Simulation summary

| Compound | Theory | Remark | Energy change on segregation from the lowest-energy site in bulk Ru (negative if energetically favourable) [eV] |
|---|---|---|---|
| Ge diffusion along the (11-22)[1-100] symmetric tilt grain boundary in hcp Ru | DFT (PBEsol) | the same calculation in r2SCAN missed its lab check | -0.38 |